DFT (LDA) gives Nb4GaC2P [P-6m2] (at 4.5 GPa) a R at 589 nm of 51.12 %, a refractive index at 589 nm of 3.841, a 589 nm extinction coefficient of 2.828, a refractive index at 193 nm of 2.190 and a 193 nm extinction coefficient of 2.572.